According to MACE-MPA-0 (machine-learned potential), CoNi<sub>7</sub>Si<sub>2</sub> in I4/mmm, #139 (remark: not the ground state) has a volume of 11.9 Å³ per atom.
At the PET-MAD-S 1.6 (machine-learned potential) level, Hg<sub>2</sub>Mg<sub>4</sub>STe<sub>5</sub> in P3m1, #156 shows a volume of 25.9 Å³ per atom.
At the PET-OMat-S (machine-learned potential) level, Cu<sub>8</sub>Ga in I4/mmm, #139 (uniaxial strain ε = -1% along [001]) shows a volume of 12.1 Å³ per atom.
At the rVV10 level, tin ditelluride in Pa-3, #205 (pyrite-type starting structure) shows a volume of 37.5 Å³ per atom.